DFT results

rutile HfO₂ (P4₂/mnm) (+3% [110] uniaxial strain, lateral dimensions fixed) was studied in GLLB-SC, where its orientationally averaged effective hole mass (harmonic average) equals 2.395 mₑ.
Within PW91+U, Sr₂PtTeO₆ (I4/m) (remark: doubtful: the gap is so narrow that the bands may be inverted) is found to have an orientationally averaged effective hole mass (harmonic average) of 0.051 mₑ.
I₂O₅ (P2₁/c) ((010) biaxial strain, ε = -1.5%) was studied in r2SCAN, where its orientationally averaged effective hole mass (harmonic average) equals 1.896 mₑ, its E_strain equals 1.226 meV atom⁻¹ and its average in-plane stress (tensile positive) equals -0.828 GPa.
BiAlO₃ (I4/mcm) (with the lattice vectors of InAlO₃) was studied in r2SCAN, where its orientationally averaged effective hole mass (harmonic average) equals 0.982 mₑ.
Within LDA, LaYNb₂O₈ (C2) is found to have an orientationally averaged effective hole mass (harmonic average) of 1.819 mₑ.
Within r2SCAN, LiKTa2O6 (R3) is found to have an orientationally averaged effective hole mass (harmonic average) of 1.645 mₑ.
Mg₅ZnO₆ (Cmmm) (under 4 GPa) was studied in PBEsol, where its orientationally averaged effective hole mass (harmonic average) equals 0.809 mₑ.
Within LAK, GaNbC₂ (P6₃mc) ((112̄0) biaxial strain, ε = +1.5%) is found to have an orientationally averaged effective hole mass (harmonic average) of 0.749 mₑ.
Within r2SCAN, ordered AuCl₀.₅Br₀.₅ (P3m1) (remark: doubtful: the gap is so narrow that the bands may be inverted) is found to have an orientationally averaged effective hole mass (harmonic average) of 1.349 mₑ.
ordered Cs₀.₅Li₀.₅Se (P6₃/mmc) was studied in PBE+D4, where its orientationally averaged effective hole mass (harmonic average) equals 0.997 mₑ.
Within PBEsol, CaSrSn2O6 (P4/mmm) (remark: doubtful) is found to have an orientationally averaged effective hole mass (harmonic average) of 0.989 mₑ.
Within PBE+D3(BJ), Bi₂O₂BrI (P4mm) (remark: doubtful) is found to have an orientationally averaged effective hole mass (harmonic average) of 0.700 mₑ.
Ga₂AlPAs₂ (P3m1) was studied in WC, where its orientationally averaged effective hole mass (harmonic average) equals 0.136 mₑ.
Within LDA, ordered W₀.₅Mo₀.₅Se₂ (P3̄m1) is found to have an orientationally averaged effective hole mass (harmonic average) of 1.009 mₑ.
Within PBEsol, ordered In₀.₂₅Ga₀.₇₅P (R3m) (under biaxial strain of +2.4% in the (112̄0) plane, other dimensions fixed) is found to have an orientationally averaged effective hole mass (harmonic average) of 0.188 mₑ, an E_strain of 13.66 meV atom⁻¹ and an average in-plane stress (tensile positive) of 4.184 GPa.
ScGaGeSiO₇ (P1) ((001) biaxial strain, ε = -2%) was studied in optB88-vdW, where its orientationally averaged effective hole mass (harmonic average) equals 1.746 mₑ.